First-principles data

Compound	Symmetry	Theory	Volume [Å³ per atom]
BaLiCl₃	Cmcm, #63	r2SCAN+rVV10	24.1
VFeBa₂O₅	I4mm, #107	r2SCAN+U	14.5
MoTiMn₂O₆	P1, #1	r2SCAN+U	11.3
ScCu₃S₃	P3̄1m, #162	r2SCAN	16.2